Relaxed structures from a DFT study of these cases:
- the reaction Mg(CH3)* + F* + CH4(g) → Mg(CH3)2* + HF(g) at a top Mg atom (originally bonded to 3 O and 3 F) on fluorinated MgO(111), with 13.1 F per nm²
- the reaction Mg(CH3)2* → Mg vacancy + Mg(CH3)2(g) at a top Mg atom (originally bonded to 3 O and 3 F) on fluorinated MgO(111), with 13.1 F per nm²
- the reaction Mg* + 2 F* → Mg vacancy + MgF2(g) at a top Mg atom (originally bonded to 3 O and 3 F) on fluorinated MgO(111), with 13.1 F per nm²
- the reaction Mg* + 2 F* + 2 CH4(g) → Mg vacancy + Mg(CH3)2(g) + 2 HF(g) at a top Mg atom (originally bonded to 3 O and 3 F) on fluorinated MgO(111), with 13.1 F per nm²
- the reaction Mg(CH3)* + F* + Al(CH3)3(g) → Mg(CH3)2* + AlF(CH3)2(g) at a top Mg atom (originally bonded to 3 O and 3 F) on fluorinated MgO(111), with 13.1 F per nm²
- the reaction Mg* + 2 F* + 2 Al(CH3)3(g) → Mg vacancy + Mg(CH3)2(g) + 2 AlF(CH3)2(g) at a top Mg atom (originally bonded to 3 O and 3 F) on fluorinated MgO(111), with 13.1 F per nm²
- a top Mg atom (originally bonded to 3 O and 3 F) carrying 1 CH3 (the surface has 1 F fewer) on fluorinated MgO(111), with 13.1 F per nm²
- a top Mg atom (originally bonded to 3 O and 3 F) carrying 2 CH3 (the surface has 2 F fewer) on fluorinated MgO(111), with 13.1 F per nm²

They can include metastable forms and reference structures, such as a clean host or a free molecule. Learned potentials proposed many of the starting structures, and made any amorphous part.

A slab (C2F30H6Mg48O32), relaxed in r2SCAN+rVV10 with the first 32 atoms held:
118
Lattice="11.8655 0 0 -5.9328 10.2758 0 0 0 27.5" pbc="T T F"
F -0.003 1.714 6
F 2.963 1.714 6
F 5.93 1.714 6
F 8.896 1.714 6
F -1.486 4.283 6
F 1.48 4.283 6
F 4.447 4.283 6
F 7.413 4.283 6
F -2.969 6.852 6
F -0.003 6.852 6
F 2.963 6.852 6
F 5.93 6.852 6
F -4.452 9.421 6
F -1.486 9.421 6
F 1.48 9.421 6
F 4.447 9.421 6
Mg 2.963 0.002 6.96
Mg 5.93 0.002 6.96
Mg 8.896 0.002 6.96
Mg 11.863 0.002 6.96
Mg 1.48 2.571 6.96
Mg 4.447 2.571 6.96
Mg 7.413 2.571 6.96
Mg 10.379 2.571 6.96
Mg -0.003 5.14 6.96
Mg 2.963 5.14 6.96
Mg 5.93 5.14 6.96
Mg 8.896 5.14 6.96
Mg -1.486 7.708 6.96
Mg 1.48 7.708 6.96
Mg 4.447 7.708 6.96
Mg 7.413 7.708 6.96
O 1.48 0.858 8.174
O 4.447 0.858 8.172
O 7.413 0.858 8.174
O 10.379 0.857 8.175
O -0.003 3.427 8.173
O 2.964 3.43 8.178
O 5.93 3.43 8.178
O 8.896 3.427 8.174
O -1.486 5.995 8.173
O 1.482 5.996 8.178
O 4.446 5.997 8.183
O 7.411 5.996 8.178
O -2.972 8.565 8.174
O 0 8.565 8.174
O 2.966 8.562 8.182
O 5.927 8.562 8.182
Mg -0.002 1.713 9.383
Mg 2.964 1.714 9.383
Mg 5.929 1.714 9.383
Mg 8.895 1.713 9.382
Mg -1.486 4.282 9.379
Mg 1.48 4.286 9.388
Mg 4.447 4.289 9.398
Mg 7.413 4.286 9.388
Mg 2.966 6.85 9.399
Mg 5.927 6.849 9.399
Mg -2.972 6.852 9.384
Mg -0.001 6.852 9.384
Mg -4.457 9.421 9.389
Mg -1.486 9.422 9.381
Mg 1.484 9.421 9.39
Mg 4.447 9.421 9.398
O 2.964 0.002 10.592
O 5.929 0.002 10.592
O 8.895 -0.001 10.597
O -1.486 2.572 10.591
O 1.48 2.57 10.593
O 4.447 2.568 10.591
O 7.413 2.57 10.593
O 0 5.139 10.591
O 2.966 5.147 10.617
O 5.927 5.147 10.618
O 8.893 5.139 10.592
O -1.486 7.713 10.579
O 1.484 7.707 10.607
O 4.447 7.701 10.635
O 7.409 7.707 10.607
O 5.931 10.275 10.597
Mg 1.478 0.857 11.807
Mg 4.447 0.86 11.809
Mg 7.416 0.858 11.807
Mg 10.379 0.869 11.798
Mg -0.004 3.428 11.806
Mg 2.957 3.421 11.806
Mg 5.936 3.421 11.806
Mg 8.897 3.428 11.806
Mg -1.486 5.985 11.783
Mg 1.493 6.009 11.825
Mg 7.4 6.009 11.826
Mg 2.961 8.542 11.842
Mg 5.932 8.541 11.843
Mg -2.963 8.567 11.804
Mg -0.009 8.568 11.805
Mg 4.447 6.013 11.878
F -0.003 1.719 12.769
F 2.96 1.71 12.771
F 5.933 1.711 12.771
F 8.896 1.719 12.769
F 4.446 4.227 12.776
F -1.486 4.281 12.767
F 1.471 4.272 12.773
F 7.422 4.272 12.773
F -2.921 6.855 12.755
F -0.051 6.855 12.755
F -4.437 9.431 12.776
F -1.486 9.426 12.771
F 1.465 9.432 12.775
F 4.447 9.47 12.773
C 2.883 6.855 13.436
C 6.01 6.855 13.436
H 3.395 6.03 13.941
H 5.509 6.023 13.94
H 1.877 6.791 13.866
H 7.017 6.804 13.865
H 3.287 7.736 13.949
H 5.596 7.731 13.949

A slab (C2F30H6Mg48O32), relaxed in r2SCAN+rVV10 with the first 32 atoms held:
118
Lattice="11.8655 0 0 -5.9328 10.2758 0 0 0 27.5" pbc="T T F"
F -0.003 1.714 6
F 2.963 1.714 6
F 5.93 1.714 6
F 8.896 1.714 6
F -1.486 4.283 6
F 1.48 4.283 6
F 4.447 4.283 6
F 7.413 4.283 6
F -2.969 6.852 6
F -0.003 6.852 6
F 2.963 6.852 6
F 5.93 6.852 6
F -4.452 9.421 6
F -1.486 9.421 6
F 1.48 9.421 6
F 4.447 9.421 6
Mg 2.963 0.002 6.96
Mg 5.93 0.002 6.96
Mg 8.896 0.002 6.96
Mg 11.863 0.002 6.96
Mg 1.48 2.571 6.96
Mg 4.447 2.571 6.96
Mg 7.413 2.571 6.96
Mg 10.379 2.571 6.96
Mg -0.003 5.14 6.96
Mg 2.963 5.14 6.96
Mg 5.93 5.14 6.96
Mg 8.896 5.14 6.96
Mg -1.486 7.708 6.96
Mg 1.48 7.708 6.96
Mg 4.447 7.708 6.96
Mg 7.413 7.708 6.96
O 1.48 0.858 8.174
O 4.447 0.858 8.172
O 7.413 0.858 8.174
O 10.379 0.857 8.176
O -0.003 3.427 8.174
O 2.964 3.43 8.178
O 5.93 3.43 8.178
O 8.896 3.427 8.173
O -1.486 5.995 8.173
O 1.482 5.996 8.178
O 4.447 5.997 8.183
O 7.411 5.997 8.178
O -2.973 8.565 8.174
O 0 8.564 8.174
O 2.966 8.562 8.182
O 5.927 8.562 8.182
Mg -0.002 1.713 9.383
Mg 2.964 1.714 9.383
Mg 5.929 1.713 9.383
Mg 8.895 1.712 9.383
Mg -1.486 4.281 9.379
Mg 1.48 4.286 9.388
Mg 4.447 4.289 9.398
Mg 7.413 4.285 9.388
Mg 2.966 6.85 9.399
Mg 5.927 6.85 9.399
Mg -2.972 6.852 9.384
Mg -0.001 6.852 9.384
Mg -4.456 9.421 9.389
Mg -1.486 9.421 9.381
Mg 1.485 9.42 9.39
Mg 4.447 9.421 9.398
O 2.964 0.002 10.592
O 5.929 0.002 10.593
O 8.895 -0.001 10.598
O 11.864 -0.001 10.597
O -1.486 2.572 10.591
O 1.48 2.57 10.593
O 4.447 2.568 10.591
O 7.413 2.57 10.593
O 0 5.139 10.592
O 2.966 5.147 10.617
O 5.926 5.147 10.618
O 8.893 5.139 10.592
O -1.486 7.713 10.579
O 1.484 7.707 10.607
O 4.447 7.701 10.635
O 7.409 7.707 10.607
Mg 1.478 0.857 11.807
Mg 4.447 0.86 11.809
Mg 7.416 0.858 11.808
Mg 10.379 0.869 11.799
Mg -0.004 3.428 11.807
Mg 2.957 3.421 11.805
Mg 5.935 3.421 11.805
Mg 8.897 3.428 11.806
Mg -1.486 5.985 11.783
Mg 1.493 6.009 11.826
Mg 7.401 6.009 11.826
Mg 2.962 8.54 11.844
Mg 5.932 8.542 11.841
Mg -2.962 8.567 11.804
Mg -0.009 8.567 11.805
Mg 4.446 6.012 11.878
F -0.003 1.718 12.769
F 2.96 1.71 12.77
F 5.933 1.711 12.771
F 8.896 1.719 12.77
F 4.447 4.226 12.776
F -1.486 4.281 12.767
F 1.472 4.272 12.773
F 7.421 4.272 12.773
F -2.921 6.855 12.755
F -0.052 6.855 12.755
F -4.437 9.432 12.775
F -1.486 9.426 12.771
F 1.466 9.432 12.776
F 4.447 9.47 12.772
C 2.884 6.854 13.436
C 6.008 6.857 13.435
H 3.367 6.01 13.939
H 5.491 6.035 13.941
H 1.875 6.823 13.865
H 7.014 6.785 13.866
H 5.612 7.741 13.948
H 3.316 7.72 13.951
